Within DFT (r2SCAN), CuPt-ordered GaAlAs2 (remark: doubtful: it includes the strain energy of another functional's geometry) is found to have a ΔEf of -0.5 eV/atom.
Within DFT (PBEsol), a neutral phosphorus-on-arsenic antisite defect in Ta2AsP (Imm2, orthorhombic) (36-atom cell) is found to have a mean outward relaxation of the nearest neighbours around the defect of -0.045 angstrom and a max. displacement of host atoms of 0.047 angstrom.
The neutral sodium vacancy (site 1 of 4) in tetrasodium orthosilicate (Na4SiO4) (P-1, triclinic) (36-atom cell) was studied in DFT (r2SCAN), where its net spin magnetisation per cell equals 1 μ_B and its largest local spin magnetic moment μ_spin equals 0.139 μ_B.
Within PBE+D3(BJ), YTaSe5S (Pm, monoclinic) is found to have a ΔEf of -0.9 eV/atom.